* V3O7 (P21/m): r²SCAN+U (remark: the magnetic order is undecided) maximum local magnetic moment 0.79 μB, saturation magnetization 0.08 T, energy by which FM order is favored over the best competing order 0.0 meV per magnetic atom
* EuBeSiO4 (Cc): DFT (PBE) maximum local magnetic moment 6.72 μB, saturation magnetization 0.95 T, energy by which FM order is favored over the best competing order 1 meV per magnetic atom
* La2MnGaO6 (P2_1/c, monoclinic): DFT (PBE) maximum local magnetic moment 3.13 μB, saturation magnetization 0.00 T, energy by which FM order is favored over the best competing order -2 meV per magnetic atom
* MnZr2Cl6 (P-3m1, trigonal): r²SCAN+U maximum local magnetic moment 4.45 μB, saturation magnetization 0.00 T, energy by which FM order is favored over the best competing order -9 meV per magnetic atom
* MnNbO4 (P-1, triclinic): DFT (r2SCAN) maximum local magnetic moment 3.23 μB, saturation magnetization 0.00 T, energy by which FM order is favored over the best competing order -26 meV per magnetic atom
* Li2CrCl2F2 (Fdd2, orthorhombic): r²SCAN+U maximum local magnetic moment 3.08 μB, saturation magnetization 0.00 T, energy by which FM order is favored over the best competing order -10 meV per magnetic atom
* CaFe2O4 (R3m, rhombohedral): DFT (r2SCAN) maximum local magnetic moment 3.82 μB, saturation magnetization 0.69 T, energy by which FM order is favored over the best competing order -145 meV per magnetic atom; vs measured: CaFe2O4 (Pnma): ordered moment 4 μB (for Fe, 4.2 K)
* Ce2CrReN6 (I4mm): DFT (r2SCAN) maximum local magnetic moment 1.44 μB, saturation magnetization 0.00 T, magnitude of the spin polarisation P at the Fermi energy 0.0 %, energy by which FM order is favored over the best competing order -67 meV per magnetic atom